Ta2Se in P4/nmm, [100] axis strained by +2.4%, remaining dimensions unchanged / rVV10 / electronic DOS in a window of about ±0.2 eV centered on the Fermi energy 0.663 states/eV per atom / E_strain 7.267 meV atom⁻¹ / uniaxial stress (tension positive) 4.877 GPa
C15 TiCo2 in Fd-3m / HSE06 / lowest optical-branch frequency at the BZ center (negative for an imaginary mode) -77.67 cm⁻¹
silver zinc tin sulfide (Ag2ZnSnS4) in Pc, +1.5% equibiaxial strain in (001) / r²SCAN (remark: without LO-TO splitting) / top zone-centre optical mode 347 cm⁻¹
ordered In0.5Ga1.5PBi in P-4m2 / PET-OMAD-S (machine-learned potential) / Hill-averaged shear modulus GH 17.00 GPa / VRH-averaged elastic modulus E 46.10 GPa / C11 72.53 GPa / C12 40.79 GPa / C13 45.20 GPa / C33 72.50 GPa
ScMgAl in Imma / OFR2 / average volume per atom 20.0 Å³/atom
Mg2Rh in P-3m1 / PET-OMat-S (machine-learned potential) / lowest optical-branch frequency at the BZ center (negative for an imaginary mode) 92.65 cm⁻¹
ordered Cs0.5Rb0.5ScO2 in P-6m2 / HISS / calculated minimum direct band gap 5.385 eV
GaAl2P2Sb in I-4m2, [001] axis strained uniaxially by -2.4% / r²SCAN / E_strain 3.466 meV atom⁻¹ / uniaxial stress (tension positive) -1.913 GPa